tetragonal AuCu$_2$SbSe$_4$ (space group No. 121) was studied in r²SCAN (remark: doubtful: the cell and its end members may not have kept one structure), where its formation energy referenced to the I-42m phases of Cu$_3$SbSe$_4$ and Au$_3$SbSe$_4$ equals 0.374 meV per atom.